DFT results

Calculations on PtCo<sub>3</sub>Si<sub>4</sub> (Amm2) with MACE-MPA-0 (machine-learned potential) yield a volume of 12.0 Å³/atom.
Calculations on La<sub>6</sub>CoNi<sub>6</sub>Al<sub>16</sub> (Fm-3m) with DFT (PBE) yield a net moment of 0.00 μB/atom.
With DFT (PBE), we obtain for ordered Ga<sub>0.25</sub>Al<sub>0.75</sub>N (Pm) (-2% uniaxial strain along [100]) a hole mass (harmonic mean over directions) of 0.646 m_e, an energy relative to the unstrained cell of 4.531 meV/atom and a uniaxial stress, positive in tension of -6.431 GPa.
With PET-OMat-S (machine-learned potential), we obtain for ZrTa<sub>2</sub>IrCo<sub>8</sub> (Cm) a lowest optical phonon at the zone centre (negative if imaginary) of 88.87 cm⁻¹.
With PBE+D3, we obtain for indium arsenide (+2% biaxial strain in the (001) plane) a lowest optical phonon at the zone centre (negative if imaginary) of 200.0 cm⁻¹.
Calculations on YScSi<sub>2</sub>O<sub>7</sub> (C2) (-0.75% biaxial strain in the (001) plane) with PET-OMat-S (machine-learned potential) yield a volume of 12.4 Å³/atom.
With DFT (PBE), we obtain for PdPtSi<sub>2</sub> (P2<sub>1</sub>/m) a volume of 15.2 Å³/atom.
Calculations on CsNaNiF4 (I4mm) with DFT (PBEsol) yield a density of 4.073 g/cm³, a mean distance to the nearest neighbour of 2.167 Å, a lattice constant a of 4.049 Å, a lattice constant c of 14.46 Å and a mean distance from the Cs site to its 9 nearest neighbours of 3.034 Å.
Calculations on Ge<sub>3</sub>TiO<sub>8</sub> (P2/m) with CHGNet 0.3.0+D3(BJ) (machine-learned potential) yield a volume of 9.8 Å³/atom.
Calculations on silver plumbite (C2/c) (-3% biaxial strain in the (001) plane) with GLLB-SC (remark: doubtful) yield a hole mass (harmonic mean over directions) of 1.017 m_e.
Calculations on MnZnPBr (R3m) with DFT-LDA yield a net moment of 1.21 μB/atom.
Calculations on HgCo<sub>5</sub>F<sub>12</sub> (Cmmm) with PBE+U yield an energy of formation of -2.23 eV/atom.
With GFN1-xTB (tight binding), we obtain for SnSi3C4 (Amm2) a lowest optical phonon at the zone centre (negative if imaginary) of 139.9 cm⁻¹.
With DFT-LDA, we obtain for Ca<sub>3</sub>SnI<sub>8</sub> (P3m1) (+1% biaxial strain in the (0001) plane, other dimensions held) a calculated smallest direct gap of 2.123 eV.
Calculations on CdNi<sub>2</sub>O<sub>4</sub> (Fd-3m) (+1.5% biaxial strain in the (110) plane, other dimensions held) with DFT (PBEsol) yield a mean distance to the nearest neighbour of 1.992 Å, a shortest distance from O to its first shell of neighbours of 1.960 Å and a longest distance from O to its first shell of neighbours of 2.166 Å.
With DFT (PBEsol), we obtain for RuCoAl2 (P4/mmm) (on the lattice of RuRhAl2) a net moment of 0.00 μB/atom.